Computed values

r2SCAN gives tetragonal calcium cobalt phosphide CaCo2P2 (I4/mmm) a net magnetization of 0.28 μB/atom.